First-principles data

Formula; Theory; Activation energy (Ea) relative to the adsorbed reactant state [eV]
the reaction C2H5* → CH3* + CH2* on Si-terminated IrSi(011) (axes b < a < c); RPBE//rev-vdW-DF2; 2.13